DFT results

compound; system; method; remark; result
cubic yttrium oxide; O-site vacancy (V_O), charge-state-specific ground-state geometry; DD-r²SCAN; not checked against measurements; "relaxation volume (charge +1, Fermi level at the valence band top) 0.9 Å³; relaxation volume (charge +1, Fermi level at the conduction band bottom) 5.5 Å³"
silicon; substitutional Cr (Cr_Si), charge-state-specific ground-state geometry; DD-r²SCAN; -; "relaxation volume (charge 0) 4.3 Å³; slope of the formation energy with tensile biaxial strain in the (001) plane (charge 0) -34 meV/%; slope of the formation energy with tensile strain under uniaxial stress along [110] (charge 0) -16 meV/%"